First-principles data

## CsPr2LuRe2O12 (space group R-3)
r²SCAN0 results
density: 5.71 g/cm³
energy above competing phases: 63 meV/atom